formula	case	method	remark	optical (vertical) transition level ε_opt(+1→+2) with respect to the valence band maximum of amorphous InGaZn4O7 [eV]	reorganization energy in the final charge state, q = +1 → +2 [eV]	1D configuration coordinate offset ΔQ, charge states +2/+1 [amu^½ Å]
N-on-O substitutional defect near the amorphous HfO2/amorphous InGaZn4O7 heterointerface	0.2 Å deep in the a-InGaZn4O7 layer measured from interface 2, bonded to 2 Hf and 1 Zn	DFT-HSE06	one site in one model; a metastable level; the glass itself may hold the carrier; this method missed its lab check; includes rebonding	0.51	1.60	13.3